Calculated properties

HISS run on Ni3Ge4 (nickel germanide) in C2/m, (001) face, d_slab = 9.3 Å finished: work function = 4.56 eV